DFT results

According to DFT-PBE, neutral antisite Sb on the As sublattice in orthorhombic InGa₃As₂Sb₂ (Amm2, no. 38) (supercell of 32 atoms) has a calculated E_LUMO − E_HOMO of 0.017 eV.

According to WC, the tetragonal CuAuSn (001) surface (I4/mmm, no. 139) (d_slab = 13.0 Å) has a calculated energy gap of 0.00 eV.